| Formula | Symmetry | System | Functional | Remark | Result |
|---|---|---|---|---|---|
| AuCs5O2Te | P4/mmm | - | DFT-r2SCAN | doubtful | electron effective mass 1.03 electron masses |
| AlLaSrO4 | I4mm | - | DSH | - | computed smallest direct gap 6.080 eV |
| CrInO4 | P-3m1 | - | vdW-DF | doubtful: it includes the strain energy of another functional's geometry | formation energy -1.8 eV per atom |
| Mg5CaSe6 | C2/m | (100) biaxial strain, ε = -0.8% | WC | - | computed band gap 2.3 eV |
| Y6Si2PTe3 | C2/m | (001) biaxial strain, ε = +1% | DFT-r2SCAN | - | longest distance from Si to its first shell of neighbours 2.909 Å; strain normal to the (001) plane -0.718 % |
| Sn2AuPt9 | P4/mmm | - | r2SCAN+rVV10+SOC | - | density of states within about 0.4 eV of the Fermi level 0.722 states/eV per atom |
| Pb3SnK4Br12 | I4/m | - | DFT-PBEsol | - | volume 37 Å³ per atom |
| PdSr2MgO5 | Immm | - | DFT-r2SCAN | - | formation energy -1.8 eV per atom |